Computed values

Task: estimate the r2SCAN result for an interstitial magnesium atom (Mg_{i}) in orthorhombic tantalum(V) nitride.
Answer: Bader charge of the Mg atom in charge state +2 1.73 e

Q: What does r²SCAN+rVV10 give for a top Mg atom (originally bonded to 5 O) carrying 2 CF3COO (the surface has 2 H on its O atoms) on clean MgO(100) (1.41 nm² surface cell) (remark: a state may be metastable)?
A: The Mg Bader charge is 1.75 e, the overall QTAIM (Bader) charge of the ligands is -1.95 e, the Δz of the Mg atom (positive outward) is 1.30 Å, the shortest surface bond of the Mg atom is 1.96 Å and the CN of Mg to the surface (remaining bonds, excluding ligands) is 2.

Q: What does r2SCAN give for a magnesium-for-aluminum substitution (Mg_{Al}) in CuAu-ordered Ga0.5Al0.5As (ordered phase of the alloy)?
A: The Bader charge of the Mg atom in charge state -1 is 1.59 e.

Task: estimate the r2SCAN result for a magnesium-for-carbon substitution (Mg_{C}) in 3C-silicon carbide in F-43m, No. 216 (remark: this charge state isn't settled).
Answer: Bader charge of the Mg atom in charge state +4 1.51 e, Bader charge of the Mg atom in charge state +3 1.56 e, Bader charge of the Mg atom in charge state +1 1.60 e and Bader charge of the Mg atom in charge state 0 1.62 e

Task: estimate the r²SCAN+rVV10 result for a neutral Mg atom on In's site in bare InP (001) slab with a mixed-dimer 2×4 reconstruction (2.77 nm² surface cell).
Answer: Bader charge of the Mg atom (in the top atomic layer) 1.42 e, Bader charge of the Mg atom (in the second atomic layer (a fourfold site next to one cation)) 1.59 e, Bader charge of the Mg atom (in the second atomic layer (a fourfold site next to two cations)) 1.51 e, Bader charge of the Mg atom (in the second atomic layer (a threefold site next to one cation)) 1.51 e, Bader charge of the Mg atom (in the fourth atomic layer) 1.62 e and Bader charge of the Mg atom (in the sixth atomic layer) 1.62 e

Q: What does r2SCAN give for an interstitial magnesium atom (Mg_{i}) in ferroelectric lithium tantalate in R3c, No. 161 (remark: the guest may have taken a host atom's site)?
A: The Bader charge of the Mg atom in charge state +2 is 1.76 e.

Q: What does r2SCAN give for a magnesium-for-zirconium substitution (Mg_{Zr}) in zirconium silicate in I41/amd, No. 141?
A: The Bader charge of the Mg atom in charge state 0 is 1.79 e and the Bader charge of the Mg atom in charge state -2 is 1.80 e.

Q: What does r2SCAN give for a magnesium-for-zirconium substitution (Mg_{Zr}) in m-zirconium dioxide?
A: The Bader charge of the Mg atom in charge state 0 is 1.78 e and the Bader charge of the Mg atom in charge state -2 is 1.78 e.

Task: estimate the r2SCAN result for a magnesium-for-titanium substitution (Mg_{Ti}) in rutile (titanium dioxide).
Answer: Bader charge of the Mg atom in charge state 0 1.76 e and Bader charge of the Mg atom in charge state -2 1.76 e

Task: estimate the r²SCAN+rVV10 result for a top Mg atom (originally bonded to 5 F) carrying 2 NH3 on MgF2(110) (1.58 nm² cell) (remark: a state may be metastable).
Answer: Mg Bader charge 1.79 e, overall QTAIM (Bader) charge of the ligands 0.04 e, Δz of the Mg atom (positive outward) 0.74 Å, shortest surface bond of the Mg atom 2.00 Å and CN of Mg to the surface (remaining bonds, excluding ligands) 4

Q: What does r²SCAN+rVV10 give for a magnesium-for-germanium substitution (Mg_{Ge}) in alpha-germanium selenide in Pnma, No. 62?
A: The Bader charge of the Mg atom in charge state 0 is 1.65 e and the Bader charge of the Mg atom in charge state -2 is 1.60 e.

Q: What does r²SCAN+rVV10 give for a top Mg atom (originally bonded to 5 Cl) carrying 2 THF on MgCl2 (10-14) (1.56 nm² surface cell) (remark: a state may be metastable)?
A: The Mg Bader charge is 1.76 e, the overall QTAIM (Bader) charge of the ligands is -0.02 e, the Δz of the Mg atom (positive outward) is 0.98 Å, the shortest surface bond of the Mg atom is 2.43 Å and the CN of Mg to the surface (remaining bonds, excluding ligands) is 3.

Q: What does r²SCAN+rVV10 give for a neutral Mg atom on Al's site in clean AlN (10-10) (1.23 nm² surface cell) (remark: a carrier lies partly on the slab's underside)?
A: The Bader charge of the Mg atom (in the top atomic layer) is 1.70 e, the Bader charge of the Mg atom (in the second atomic layer) is 1.70 e, the Bader charge of the Mg atom (in the third atomic layer) is 1.69 e, the Bader charge of the Mg atom (in the fourth atomic layer) is 1.69 e and the Bader charge of the Mg atom (in the sixth atomic layer) is 1.69 e.

Q: What does r2SCAN give for Mg on Y's site in rhombohedral YOF in R-3m?
A: The Bader charge of the Mg atom in charge state +2 is 1.79 e, the Bader charge of the Mg atom in charge state +1 is 1.78 e and the Bader charge of the Mg atom in charge state -1 is 1.77 e.